formula	symmetry	system	theory	remark	result
CoSi₂ (cobalt disilicide)	Fm3̄m	isolated 0.61 nm thick (111) slab, 6 atomic layers, both faces Si-terminated and cut 0.77 Å above the next Co layer, with 8.2 N atoms/nm² adsorbed in an ordered layer on the top face	PBEsol on rescaled r²SCAN geometries	this method missed its lab check on elements' work functions	electron work function W, mean of the top and bottom sides 5.46 eV
adlayer of MoCp on Mo(321)	-	1.11 nm² cell	rev-vdW-DF2	-	Φ(θ = 3.6 nm⁻²) 3.51 eV; mean atoms-in-molecules (Bader) net charge per adsorbate at 3.6 per square nanometre -0.39 e; Φ(θ = 4.5 nm⁻²) 3.67 eV; mean atoms-in-molecules (Bader) net charge per adsorbate at 4.5 per square nanometre -0.40 e; Φ(θ = 6.3 nm⁻²) 3.85 eV; mean atoms-in-molecules (Bader) net charge per adsorbate at 6.3 per square nanometre -0.26 e